Calculated properties

CCSD(T)//ωB97X-D3(BJ) gives gaseous Mo(O)EtCl (name: chloro(ethyl)oxomolybdenum) (remark: not checked against measurements) an anion vertical detachment energy (the anion is rearranged) of 2.34 eV. ωB97M-V//ωB97X-D3(BJ) predicts that gaseous MoPhF5 (name: pentafluoro(phenyl)molybdenum) (remark: not checked against measurements; far from the other functionals) has an anion vertical detachment energy of 4.55 eV. r2SCAN-D4//ωB97X-D3(BJ) predicts that gaseous Zn(OH)(Me-amd) (name: (N,N'-dimethylacetamidinato)(hydroxo)zinc) (remark: not checked against measurements; the ion is at best metastable) has an anion vertical detachment energy of 0.78 eV. B2GP-PLYP-D3(BJ)//ωB97X-D3(BJ) gives gaseous SnMe3F (name: fluorotrimethyltin) (remark: not checked against measurements; the ion is at best metastable) an anion vertical detachment energy of 1.48 eV. ωB97M-V//ωB97X-D3(BJ) gives gaseous CH2FCH2F (name: 1,2-difluoroethane) (remark: not checked against measurements; spin-contaminated; the ion is at best metastable) an anion vertical detachment energy (the anion is in loosely held pieces) of 3.88 eV. PBE0-D3(BJ)//ωB97X-D3(BJ) gives gaseous RhCl2Br (name: bromodichlororhodium) (remark: not checked against measurements; a ground state's spin is unsure; not a one-electron transition, so may not be a spectrum's first strong band) an anion vertical detachment energy of 4.51 eV. PBE0-D3(BJ)//ωB97X-D3(BJ) predicts that gaseous CF3COOH (name: trifluoroacetic acid) (remark: not checked against measurements; the ion is at best metastable) has an anion vertical detachment energy of 1.31 eV. r2SCAN-D4//ωB97X-D3(BJ) predicts that gaseous MoCpH(CO)2 (name: dicarbonyl(cyclopentadienyl)hydridomolybdenum) (remark: not checked against measurements) has an anion vertical detachment energy of 2.34 eV.